Calculated properties

RPBE//rev-vdW-DF2 run on reaction of adsorbed Al(CH₃CH(CH₂)CH₃) with adsorbed H to form adsorbed Al and adsorbed CH₃CH(CH₃)CH₃ on the Al/Sc-terminated Al₃Sc(111) surface finished: activation barrier from the separately adsorbed reactants = 2.04 eV
DD-PBE0 run on one F atom replacing one O atom in amorphous In-Ga-Zn oxide (In:Ga:Zn atomic ratio 4:2:3) (remark: a learned potential made the glass; not checked against measurements; the sites that gave a value needn't be typical) finished: standard deviation over sites of the reaction energy of filling the O vacancy (from ½F2, charge +2 when empty and +1 when filled, Fermi level at the conduction band minimum) = 0.34 eV
r²SCAN+rVV10 run on Pca2_1 HfO₂(111) ferroelectric capacitor with V-terminated VN(111) electrodes under short-circuit boundary conditions, NaCl-type VN strained onto a film of 6 cation planes, sharp-interface monodomain model, polarization relative to the cubic CaF₂-type structure (remark: not checked against measurements; the electrode is strained by up to 7.3%; an electrode reconstructed) finished: out-of-plane zero-field polarization of the structure in the film's middle (counted from cubic fluorite) = 33.3 μC/cm², electric displacement field in the film's middle = 33.8 μC/cm², out-of-plane strain in the film's middle (relative to the bulk at the same in-plane lattice) = 0.0 %
r²SCAN-D4//ωB97X-D3(BJ) run on the gas-phase ion-pair formation e⁻ + VBr → V⁺ + Br⁻ + e⁻ (remark: not checked against measurements) finished: thermochemical threshold energy at 0 K = 7.40 eV
RPBE + defect scattering theory run on AuAl₂ (gold dialuminide) (Fm3̄m, cubic), Au_{Al} (remark: not checked against measurements; spin-orbit coupling would change it) finished: residual resistivity in the dilute limit = 4.50 μΩ cm per at.%
HSE06 run on HfO2 (Pca21), interstitial Mo, with the pure elements as reservoirs (remark: a lower state may be missing; a hybrid suits this metal reservoir poorly; not checked against measurements) finished: formation energy with Fermi level at valence band top (charge +1) = 2.56 eV, formation energy with Fermi level at valence band top (charge 0) = 6.86 eV
r²SCAN+rVV10 run on single Cu adatom at an A-type step on Cu(111) with 50% Bi in the edge row, at every other site (remark: this method missed its lab check on metal adatoms; the adatom is metastable, as it's lower once it enters or rearranges the surface; the added element's arrangement is assumed) finished: adsorption energy at the step's foot, from the free atom (negative if bound) = -3.625 eV
RPBE//r²SCAN+rVV10 run on 4H-SiC(0001), with one H on each top Si atom, after adsorbing 4.1 HF per nm², removal of one surface atom as CF4(g), cell area 0.98 nm² (remark: not checked against measurements; a rebuilt layer, which a real surface needn't reach; an upper bound; on the hexagonally stacked one of this polytype's two terraces) finished: removal energy (at the easiest site found, with any ligands taken from the surface) = 9.60 eV
scalar-relativistic r²SCAN run on single gas-phase pair of neutral Mg and Sc atoms, unrestricted formalism, lowest electronic state obtained finished: expectation value of S² (1 Å apart) = 3.87, expectation value of S² (1.1 Å apart) = 3.83, expectation value of S² (1.2 Å apart) = 3.84, expectation value of S² (1.3 Å apart) = 3.86, expectation value of S² (1.4 Å apart) = 3.88, expectation value of S² (1.5 Å apart) = 3.87
LAK on r²SCAN geometries run on reduced-density amorphous InGaZnO₄ (ρ = 4.75 g cm⁻³), O atom (neighbours Ga at 1.89 Å (which has 4 O), In at 2.10 Å (5 O), In at 2.11 Å (4 O); 3.02 Å from the defect) at an O vacancy (charge +1; the missing O was bonded to 1 In and 2 Ga; nearest metals In at 1.8 Å, Ga at 1.8 Å, Ga at 2.8 Å, Ga at 3.2 Å and Zn at 3.6 Å) (remark: not checked against measurements; a learned potential made the glass; this form is never the stable one in HSE06) finished: isotropic ¹⁷O hyperfine coupling = -82.0 MHz, principal ¹⁷O hyperfine value (smallest in size) = -71.0 MHz, principal ¹⁷O hyperfine value (middle in size) = -72.0 MHz, principal ¹⁷O hyperfine value (largest in size) = -101 MHz
HSE06 ΔSCF on r²SCAN+rVV10 geometries run on gaseous tris(acetylacetonato)cobalt (Co(acac)3), C atom (bonded to H and 2 C; one of 3 alike), free molecule finished: core-level C 1s binding energy (from the vacuum level, calibrated to one measured line) = 289.20 eV, core-level C 1s binding-energy shift (relative to C bonded to 4 H in gaseous CH4) = -1.64 eV
CCSD(T)//ωB97X-D3(BJ) run on dissociative electron attachment to gas-phase AlClBr yielding AlCl⁻ + Br (remark: not checked against measurements) finished: thermochemical threshold energy at 0 K = 2.13 eV
B3LYP-D4/C-PCM with no outer waters run on [Ta(C₃H₂O₄)(OH)₃(H₂O)](aq), distorted octahedral, singlet, ligand bound by 2 carboxyl O; ligand, in any protonation state: malonate finished: O-H bond length of the most positive H = 0.972 Å, zero-point energy = 306.2 kJ/mol, coordination number of Ta = 6
transition-state theory on r²SCAN+rVV10 run on otherwise H-covered Si(001)-2×1, reaction SiHCl3(g) → SiHCl2* + Cl* (dissociative adsorption) at the two atoms of one dimer (bare Ge and bare Ge), 2.36 nm² cell (remark: this method missed its lab check on barriers) finished: log10 of the rate constant of crossing the barrier in s⁻¹ (from the adsorbed state, 800 °C) = 10.0, log10 of the rate constant of crossing the barrier in s⁻¹ (from the adsorbed state, 1000 °C) = 10.3
r²SCAN-D4//ωB97X-D3(BJ) run on ion-pair production in the gas phase (e + MoO₂ClBr → MoO₂Cl⁺ + Br⁻ + e) (remark: not checked against measurements) finished: thermochemical threshold energy at 0 K = 9.68 eV
PBE0-D3(BJ)/SMD//B3LYP-D4 with no outer waters run on aqueous conversion of [Cu(C2H6O7P2)(H2O)]⁻ (distorted T-shaped, singlet, ligand bound by 2 phosphoryl O, protonated at alcohol O and phosphoryl O ×2) to [Cu(C2H6O7P2)(H2O)2]⁻ (tetrahedral, singlet, ligand bound by 2 phosphoryl O, protonated at alcohol O and phosphoryl O ×2), balanced by liquid water; ligand, in any protonation state: 1-hydroxyethane-1,1-diphosphonate (remark: not checked against measurements) finished: standard Gibbs energy change at 25 °C = 6.6 kJ/mol
r²SCAN run on Ir self-diffusion along the coincidence interface of Ir(111) with N-terminated WC-type TaN(0001), 16:13 lattice match, 13.9° rotation, strains of 2.7% and 2.7% in TaN (remark: this method missed its lab check; an idealized interface) finished: formation energy of the Ir vacancy = 0.71 eV, formation energy of the Ir self-interstitial = 0.20 eV
optB88-vdW//rev-vdW-DF2 run on reaction Rh(CH3C(O)CHC(CH2)O)(acac)2* → Rh(acac)2* + CH3C(O)CHC(CH2)O* on Rh(111) precovered with 15.9 Si per nm², 1.57 nm² cell, acac: acetylacetonate (remark: the same calculation in rev-vdW-DF2 missed its lab check on clean surfaces' barriers; the saddle has no imaginary mode on a rigid slab; the saddle is mainly another motion than the bond's breaking) finished: activation barrier from the adsorbed reactant = 0.10 eV, reverse activation barrier from the separately adsorbed products = 1.97 eV
HSE06 run on beta-trisilicon tetranitride, Tiᵢ, charge 0, spin 1, about Ci symmetry, nucleus: Si with 4 N at 1.74 to 1.76 Å, 2.71 Å from the atom with the most spin, mean of 2 alike (remark: this charge is never the stable one; the isotropic part lacks core polarization) finished: isotropic ²⁹Si hyperfine coupling a = 11.4 MHz, axial ²⁹Si hyperfine coupling b (A∥ = a + 2b) = 1.10 MHz
DD-r²SCAN run on diamond (carbon), Os_{C}, M_tot = 1 μ_B at q = +1, M_tot = 0 μ_B at q = 0 (remark: such barriers missed their lab check, and real ones can be far lower) finished: Marcus capture barrier (hole capture at charge 0) = 1.24 eV
transition-state theory on r²SCAN+rVV10 run on bare TiN(100), tetrakis(dimethylamido)hafnium adsorbed on a full inhibitor layer of trimethoxy(propyl)silane (bound by Si(nPr)(OMe)3 → SiC5H13O2* + CH3O*; 1.7 per nm²), 1.78 nm² cell, gas at 10 Pa (remark: not checked against measurements; its electronic state is in doubt; with estimated vibrations) finished: log10 of the equilibrium fractional coverage by the intact molecule, ignoring reactions (250 °C) = -9.2
HSE06 on r²SCAN geometries run on MgF2 (P42/mnm), cleavage on the (110) plane, rutile-type structure, cut between atomic planes 0.69 Å apart, with F outermost on both sides (remark: not checked against measurements) finished: relaxed work of separation (both faces together, in the 1×1 cell) = 1.322 J/m²
r²SCAN + spin-orbit coupling run on D019 WIr₃ (P6₃/mmc, hexagonal), r2SCAN-relaxed structure finished: product ρλ of resistivity and mean free path (constant mean free path, along a) = 12.4 ×10⁻¹⁶ Ω m², product ρλ of resistivity and mean free path (constant mean free path, along c) = 9.88 ×10⁻¹⁶ Ω m², product ρλ of resistivity and mean free path (constant mean free path, from the conductivity's mean over directions) = 11.4 ×10⁻¹⁶ Ω m²
PBEsol ΔSCF on r²SCAN+rVV10 geometries run on bare Al(111), surface Al atom (bonded to 9 Al, and to O of the adsorbate; level with the adsorbate-free surface's top heavy atom; one of 3 alike) beside intact adsorbed OH, coverage 0.91 per nm² (remark: its lab check passed, but had no case like this) finished: core-level Al 2p3/2 binding energy (from the Fermi level, calibrated to one measured line) = 73.16 eV, core-level Al 2p3/2 binding-energy shift (relative to the substrate's own line) = 0.52 eV